Ni3Sn-type lanthanum trialuminide [P63/mmc, hexagonal]; PBEsol; volume 21.7 Å³ per atom
MgZnSc4O8 [R3m]; PET-MAD-S 1.6 (machine-learned potential); volume 11.8 Å³ per atom
wurtzite aluminum phosphide, external pressure of 1 GPa; PBEsol; volume 20.2 Å³ per atom
Mg2Lu3In [P-3m1, trigonal]; r2SCAN; volume 25.0 Å³ per atom
TaZrWMo [F-43m]; PBEsol; volume 17.2 Å³ per atom
KRb3Sr4As4 [I4mm]; r2SCAN; volume 39.3 Å³ per atom
PtAlSi [F-43m, cubic]; PBEsol+SOC; volume 16.2 Å³ per atom
ordered Ba0.5Ca0.5Mo2O4 [Amm2, orthorhombic]; HSE06; volume 11.7 Å³ per atom